Calculated properties

r2SCAN run on monoclinic Ca₄Ir₈As₇ [P2₁/m, monoclinic] finished: real part of the dielectric function at 633 nm = 5.5, imaginary part of the relative permittivity at 633 nm = 17
r2SCAN run on orthorhombic LaNiAl₃ [Pnma, orthorhombic] finished: real part of the dielectric function at 633 nm = 2.5, imaginary part of the relative permittivity at 633 nm = 22